At the DFT (r2SCAN) level, VCrH3 (Cmme) shows a heat of formation of -0.1 eV/atom.
According to r2SCAN+rVV10, BiBrF2 (P21/m) has a heat of formation of -2.0 eV/atom.
According to an optimally tuned hybrid (PBE-based, with a spin-orbit correction), TlOCl (thallium(III) oxychloride) (Pmmn) has a calculated difference between the minimum direct gap and the fundamental gap with the optimally tuned hybrid functional of 0.35 eV.
At the DFT (r2SCAN) level, Be₇NbO₉F (C2) shows a density of 3.65 g/cc, a decomposition energy (negative if stable) of 23 meV per atom and a crystal binding energy relative to isolated atoms of 6.29 eV/atom.
At the DFT (r2SCAN) level, PdSiS (Pca2₁) shows a static ε_r of 23.
At the G₀W₀@r2SCAN level, NaVWO₆ (Cm) (start: r²SCAN) shows a G0W0-corrected r2SCAN minimum direct band gap of 5.13 eV and an E_g,dir − E_g (G0W0 on r2SCAN) of 0.00 eV.
According to DFT (r2SCAN), LiMgGa (P63/mmc) has a volume per atom of 18 Å³/atom.
According to r2SCAN+rVV10, from the Fermi surface, Li₄B₃C (P-3m1) has a direction-averaged plasma frequency of 5.75 eV.
At the DFT (r2SCAN) level, Pb₂(BO₃)Br (P321) shows a volume per atom of 21 Å³/atom.
At the DFT (r2SCAN) level, Ba2IrNbO6 (P4/mmm) shows a volume per atom of 13 Å³/atom.
At the PBEsol, quasi-harmonic to first order level, LiGe (I41/a) shows an orientationally averaged linear TEC α at room temperature (GGA-PBEsol) of 20.7 ×10⁻⁶ K⁻¹, an average Grüneisen parameter at room temperature (PBEsol) of 1.15 and an α_V B_T (300 K, PBEsol) of 2.57 MPa/K.
According to r2SCAN+U, P2-sodium cobalt oxide (P6₃/mmc) has a density of 5.06 g/cc and a decomposition energy (negative if stable) of 13 meV per atom.
According to hybrid DFT (HSE06), K₃Cd₂ZnSb₃ (P-62m) has a calculated electronic band gap of 0.8 eV.
At the DFT (r2SCAN) level, Y2MgGa2 (P4/mbm) shows a volume per atom of 23 Å³/atom.
According to r2SCAN+rVV10, In₂IBr (Amm2) has an effective mass of electrons of 0.25 m_e.
At the r2SCAN+rVV10, under hydrostatic pressure level, tetragonal scheelite bismuth orthovanadate shows a hydrostatic bulk modulus of 144 GPa.
According to r2SCAN with spin-orbit coupling, Cs₂TeO₃ (caesium tellurite) (P-3) has a r²SCAN spin-splitting energy ΔE at the VBM of 0.000 meV, a Rashba parameter at the VBM (r2SCAN) of 0.00 eV Å, a r2SCAN spin splitting at the conduction band minimum of 0.000 meV, an α_R (CBM, r2SCAN) of 0.00 eV Å and a ΔE_valley (VBM, r2SCAN) of 0.000 meV.
According to r2SCAN+rVV10, Na2BaNiSi3 (Cmcm) has a calculated electronic band gap of 0.0 eV.
According to r2SCAN+rVV10, Pb₂InCl₅ (I4/mcm) has a volume per atom of 27 Å³/atom.
At the r2SCAN+rVV10 level, Cs₆HgBi₂ (Fm-3m) shows a net magnetic moment μ of 0.0 μB per atom.
According to r2SCAN+rVV10, Na₄CuAuAs₂ (Pmma) has a net magnetic moment μ of 0.0 μB per atom.
According to hybrid DFT (HSE06), PbSeO3 (P21/m) has a calculated direct band gap of 4.12 eV. Measurements on it find a band gap of 3.17 eV.
According to DFT (r2SCAN), Ga₄Sb₂O₉ (P-3c1) has a volume per atom of 14 Å³/atom.
According to G0W0 with spin-orbit coupling, AgReO4 (I41/a) has a calculated electronic band gap of 4.0 eV.
At the DFT (r2SCAN) level, AuAlS2 (I-42d) shows a heat of formation of -0.7 eV/atom.
According to DFT (r2SCAN), YbGa (Pm-3m) has a Drude plasma frequency calculated with r2SCAN of 4.64 eV, a ρ(300 K) for 8 nm × 8 nm wire from r2SCAN of 24.3 uOhm cm, a phonon-limited electrical resistivity at 77 K from the Ziman formula of 3.07 uOhm cm, a r2SCAN relative temperature coefficient of the electron-phonon resistivity, d(ln ρ)/dT, at room temperature of 0.346 % per K, a τ_Drude (300 K, r2SCAN) of 14.9 fs and a maximum-to-minimum directional resistivity ratio from the r²SCAN functional of 1.
According to r2SCAN+rVV10, from the Fermi surface, Th₂Pd₂Se (I4/mmm) has a direction-averaged plasma frequency of 3.70 eV.
At the r2SCAN+rVV10 level, BaCoRuP2 (I-4m2) shows a net magnetic moment μ of 0.0 μB per atom.
According to DFT (r2SCAN), SrS₂ (strontium disulfide) (I4/mcm) has a net magnetic moment μ of 0.0 μB per atom.
According to PBEsol with the coupling to phonons, LaIr2B2C (I4/mmm) has a γ of 6.99 mJ/(mol K²).
According to HSE06 with spin-orbit coupling, Sr4PtSe3 (Pm-3m) has a calculated electronic band gap of 2.9 eV.
According to hybrid DFT (HSE06), MgSbO(BO₃) (Pnma) has a volume per atom of 13 Å³/atom.